First-principles data

Al₄Sc₂Sr₆O₁₅ in C2 by r²SCAN → electron density of states mass 0.54 m_e, effective density of conduction states at 300 K 1e+19 per cm³, distance to the next conduction band 0.51 eV, hole mass 7.2 m_e, hole density of states mass 11 m_e, effective density of valence states at 300 K 8.7e+20 per cm³
magnesium manganese(III) oxide in P2₁ by r2SCAN+U → electron density of states mass 2.5 m_e, effective density of conduction states at 300 K 1e+20 per cm³, distance to the next conduction band of its spin 0.34 eV, hole mass 4.8 m_e, hole density of states mass 8.7 m_e, effective density of valence states at 300 K 6.4e+20 per cm³